Q: What does r2SCAN meta-GGA give for Rh/V site exchange in RhV [#65] (charge: 0)?
A: The energy required to interchange two atoms on nearby lattice sites is 1.62 eV.

Task: estimate the r2SCAN+rVV10 result for As/Si site exchange in As4Se8Si [#216] (charge: 0).
Answer: energy required to interchange two atoms on nearby lattice sites 1.02 eV

Q: What does r2SCAN meta-GGA give for Si/Ti site exchange in C2SiTi4 [#63] (charge: 0)?
A: The energy required to interchange two atoms on nearby lattice sites is 4.41 eV.

Q: What does r2SCAN meta-GGA give for O and P on each other's sites in PdP2O6 [Pmna] (charge: 0) (remark: ends as another defect, in which an exchanged atom lies far from the site that it was given)?
A: The energy required to interchange two atoms on nearby lattice sites is 10.54 eV.

Q: What does r2SCAN meta-GGA give for Ge and Sc on each other's sites in thortveitite-type Sc2Ge2O7 [C2/m] (charge: 0)?
A: The energy required to interchange two atoms on nearby lattice sites is 2.08 eV.

Q: What does r2SCAN meta-GGA give for Ge and Mn on each other's sites in CaMn2Ge2 [I4/mmm] (charge: 0)?
A: The energy required to interchange two atoms on nearby lattice sites is 2.60 eV.

Q: What does r2SCAN meta-GGA give for Ni/Rh site exchange in BNi2Rh4Sn2 [#139] (charge: 0)?
A: The energy required to interchange two atoms on nearby lattice sites is 0.17 eV.

Q: What does r2SCAN+U give for Ni/Rh site exchange in NiO6RhSr3 [#167] (charge: 0)?
A: The energy required to interchange two atoms on nearby lattice sites is 1.20 eV.

Q: What does r2SCAN+rVV10 give for Bi and La on each other's sites in La5Bi3 [P63/mcm] (charge: 0) (remark: ends as another defect, in which an exchanged atom lies far from the site that it was given)?
A: The energy required to interchange two atoms on nearby lattice sites is 3.08 eV.

Q: What does r2SCAN+rVV10 give for Be and Hg on each other's sites in HgBeTe2 [I-42d] (charge: 0)?
A: The energy required to interchange two atoms on nearby lattice sites is 0.52 eV.

Task: estimate the r2SCAN+rVV10 result for Hg/Mg site exchange in Hg4MgS5 [#119] (charge: 0).
Answer: energy required to interchange two atoms on nearby lattice sites 0.03 eV

Task: estimate the r2SCAN meta-GGA result for Ga/Pd site exchange in Dy4Ga12Pd [#229] (charge: 0).
Answer: energy required to interchange two atoms on nearby lattice sites 1.45 eV